{"formula": "Al (111) (Fm-3m)/MgBe2N2 (0001) (P-3m1), fit 4", "xc": "r2SCAN+rVV10 with HSE06 band edges", "remark": "this method failed a lab check: a barrier's change between two metals on one substrate", "n-type barrier height [eV]": 2.60, "p-type barrier height [eV]": 2.83}
{"formula": "Fm-3m Al(100) on P-4m2 InGaAs2(100) [zincblende (110)], fit 3", "xc": "r2SCAN+rVV10 with HSE06 band edges", "remark": "this method failed a lab check: a barrier's change between two metals on one substrate", "n-type barrier height [eV]": -0.238, "p-type barrier height [eV]": 0.797}
{"formula": "WC (10-10) (P-6m2)/PbTiO3 (100) (P4mm)", "xc": "r2SCAN+rVV10 with HSE06 band edges", "remark": "this method failed a lab check: a barrier's change between two metals on one substrate", "n-type barrier height [eV]": 1.66, "p-type barrier height [eV]": 1.20}
{"formula": "Cu2SnTe3 (010) (Imm2)/Ca2Ta2O7 (110) (Fd-3m)", "xc": "r2SCAN+rVV10 with HSE06 band edges", "remark": "this method failed a lab check: a barrier's change between two metals on one substrate", "n-type barrier height [eV]": 1.80, "p-type barrier height [eV]": 1.91}
{"formula": "YbIn (100) (Pm-3m)/Sr3GeO (010) (Pnma)", "xc": "r2SCAN+rVV10 with HSE06 band edges", "remark": "this method failed a lab check: a barrier's change between two metals on one substrate", "n-type barrier height [eV]": 0.736, "p-type barrier height [eV]": -0.0781}
{"formula": "CoSi2 (111) (Fm-3m)/RbSmO2 (0001) (R-3m)", "xc": "r2SCAN+rVV10 with HSE06 band edges", "remark": "this method failed a lab check: a barrier's change between two metals on one substrate; 4f levels left out", "n-type barrier height [eV]": 4.21, "p-type barrier height [eV]": 0.677}
{"formula": "PtSn (10-11) (P6_3/mmc)/CsH (100) (Fm-3m)", "xc": "r2SCAN+rVV10 with HSE06 band edges", "remark": "this method failed a lab check: a barrier's change between two metals on one substrate", "n-type barrier height [eV]": 0.724, "p-type barrier height [eV]": 2.50}
{"formula": "NbSe3 (001) (P2_1/m)/Sr2Sn (100) (Pnma)", "xc": "r2SCAN+rVV10 with HSE06 band edges", "remark": "this method failed a lab check: a barrier's change between two metals on one substrate", "n-type barrier height [eV]": 0.506, "p-type barrier height [eV]": 0.0216}
{"formula": "Au (111) (Fm-3m)/SnSe (100) (Pnma)", "xc": "r2SCAN+rVV10 with HSE06 band edges", "remark": "this method failed a lab check: a barrier's change between two metals on one substrate", "n-type barrier height [eV]": 0.618, "p-type barrier height [eV]": 0.365}
{"formula": "Ni3Sn4 (001) (C2/m)/CdZnTe2 (001) (P-4m2) [zincblende (100)]", "xc": "r2SCAN+rVV10 with HSE06 band edges", "remark": "this method failed a lab check: a barrier's change between two metals on one substrate", "n-type barrier height [eV]": 0.829, "p-type barrier height [eV]": 0.700}
{"formula": "monolayer InSe on Pd(111)", "xc": "r2SCAN+rVV10 with HSE06 band edges", "remark": "this method failed a lab check: a barrier's change between two contacts, against spectra", "n-type barrier height [eV]": 0.660, "p-type barrier height [eV]": 1.75}
{"formula": "HoHg (110) (Pm-3m)/CuScS2 (11-20) (P3m1)", "xc": "r2SCAN+rVV10 with HSE06 band edges", "remark": "this method failed a lab check: a barrier's change between two metals on one substrate; 4f levels left out", "n-type barrier height [eV]": 0.382, "p-type barrier height [eV]": 1.47}
{"formula": "ScPt (110) (Pm-3m)/ScPO4 (110) (I4_1/amd)", "xc": "r2SCAN+rVV10 with HSE06 band edges", "remark": "this method failed a lab check: a barrier's change between two metals on one substrate", "n-type barrier height [eV]": 1.47, "p-type barrier height [eV]": 5.24}
{"formula": "Hf (0001) (P6_3/mmc)/MoSe2 (0001) (P6_3/mmc)", "xc": "r2SCAN+rVV10 with HSE06 band edges", "remark": "this method failed a lab check: a barrier's change between two metals on one substrate", "n-type barrier height [eV]": 0.560, "p-type barrier height [eV]": 0.841}
{"formula": "Pm-3m Pd3Sn(110) on Pnma Ca3SiO(100)", "xc": "r2SCAN+rVV10 with HSE06 band edges", "remark": "this method failed a lab check: a barrier's change between two metals on one substrate", "n-type barrier height [eV]": 0.789, "p-type barrier height [eV]": -0.236}
{"formula": "SnS monolayer in contact with Sc (10-10)", "xc": "r2SCAN+rVV10 with HSE06 band edges", "remark": "the sheet didn't stay whole; this method failed a lab check: a barrier's change between two contacts, against spectra", "n-type barrier height [eV]": 0.801, "p-type barrier height [eV]": 1.34}